Computed values

compound	space group	system	theory	result
4H-carborundum	-	Fe interstitial, 4H polytype, charge +2, atom: Fe with 6 Si at 2.11 to 2.62 Å and 6 C at 2.13 to 2.18 Å, part of the defect	r2SCAN meta-GGA	ground-state Bader charge of Fe 0.39 e
tantalum monocarbide	Fm-3m	Fe interstitial	r2SCAN meta-GGA	net Bader charge of iron 0.17 e; μ(Fe) 0 Bohr magnetons; defect relaxation volume 15.5 Å^3; shortest Fe-C interatomic distance 1.93 angstrom; shortest Fe-Ta interatomic distance 2.26 angstrom
IrSi	Pnma	Fe migration by the vacancy mechanism, on Ir's site, paired with a vacancy of Ir, axes b < a < c	r2SCAN meta-GGA	Q_Bader(Fe), lowest-energy state 0.38 e; magnetic moment of the iron atom in the minimum-energy configuration 2.56 Bohr magnetons; defect-induced volume change upon relaxation, lowest-energy state -5.1 Å^3; shortest Fe-Si distance in the lowest-energy state 2.42 angstrom; shortest Fe-Ir distance in the lowest-energy state 2.70 angstrom
divanadium nitride	P-31m	vacancy-assisted Fe migration, substituting for V, as a complex with a vacant V site	r2SCAN meta-GGA	QB(Fe, TS) from Bader charge analysis 0.22 e; Fe magnetic moment at the saddle point 2.06 Bohr magnetons; relaxation volume ΔV_rel at the transition state -1.3 Å^3; minimum Fe-N distance at the transition state 1.94 angstrom; minimum Fe-V distance at the transition state 2.29 angstrom